{"compound": "electron-impact ion-pair formation from gas-phase Rh(SiH3)(CO)3 producing Rh(SiH3)(CO)2⁻ and CO⁺", "method": "r2SCAN-D4//ωB97X-D3(BJ)", "remark": "not checked against measurements", "0 K thermochemical limit for the reaction [eV]": 13.55}
{"compound": "amorphous In-Ga-Zn-O (In:Ga:Zn = 3:1:2)", "system": "O atom (bonded to 2 In and 2 Zn; 3.52 Å from the defect) at an O vacancy holding one H (charge -1; as H on metal; the missing O was bonded to 3 In; nearest metals In at 1.5 Å, In at 2.2 Å, Ga at 2.5 Å, In at 2.7 Å and In at 3.5 Å)", "method": "r²SCAN", "remark": "such values missed their lab check; a learned potential made the glass; it may ionize in a larger cell; metals trap two of the electrons, and in HSE06 such forms are almost never as stable as charge +1; includes a lasting rearrangement of the glass", "¹⁷O C_Q [MHz]": 2.56, "ηQ": 0.10}
{"compound": "dissociation of adsorbed CH2NH2 into CHNH2* and H* on Si-terminated C54 TiSi2(111)", "method": "optB88-vdW//rev-vdW-DF2", "remark": "the same calculation in rev-vdW-DF2 missed its lab check", "intrinsic activation energy of the surface step, from the adsorbed reactant [eV]": 1.05}
{"compound": "gaseous W(O)Me2", "system": "name: dimethyloxotungsten", "method": "ωB97M-V//ωB97X-D3(BJ)", "W 5d character of the added electron's orbital in the geometry-optimised anion [%]": 64, "W 6s character of the added electron's orbital in the geometry-optimised anion [%]": 30, "excess-electron orbital RMS radius (optimised anion) [Å]": 1.8}